Simulation summary

According to SCAN, ordered Mg0.4Hg0.2Zn0.4Te (space group I-4m2) (pressurized to 1.5 GPa) has a theoretical energy gap of 1.3 eV. At the DFT-PBEsol level, SrPbF4 (space group R-3m) shows an elastic tensor component C13 of 57.90 GPa, an elastic tensor component C33 of 111.1 GPa, an elastic tensor component C44 of 30.56 GPa, a Poisson's ratio (Voigt–Reuss–Hill average) of 0.331, a polycrystalline longitudinal elastic wave velocity vl of 4.276 km/s and an isotropic aggregate VS of 2.148 km/s. At the HSE03 level, Lu2B (space group Fm-3m) shows a mean density of states in a window of roughly ±0.2 eV centred on EF of 0.316 states/eV per atom, a mean Fermi speed of 5.828 10⁵ m/s, a Hill-averaged shear modulus GH of 42.06 GPa, an isotropic Young's modulus in the Voigt–Reuss–Hill (VRH) scheme of 107.8 GPa, a Poisson's ratio (Voigt–Reuss–Hill average) of 0.281 and a polycrystalline longitudinal elastic wave velocity vl of 3.766 km/s. According to optB88-vdW, LuNi4Ga (space group F-43m) has an average volume per atom of 13 A^3/atom.